{"compound": "rearranged form of amorphous HfO2 with F, then modified (O replaced by 2 F: 3.3 per nm²)", "system": "recoil ejection of HfF5 from the surface, kick along the outward normal to the group HfF5 as a whole with ligands that it shared with its neighbours, which has 1 Hf-O, 1 Hf-F and 4 F-Hf bonds to the surface and whose Hf lies 2.21 Å below the highest atom, 1.19 nm² cell at 0 K", "method": "r²SCAN molecular dynamics", "remark": "not checked against measurements; a learned potential made the glass", "outward translational energy of desorbed HfF5 (estimated, 16.87 eV recoil) [eV]": 1.02, "outward translational energy of desorbed HfF5 (estimated, 20.69 eV recoil) [eV]": 5.05}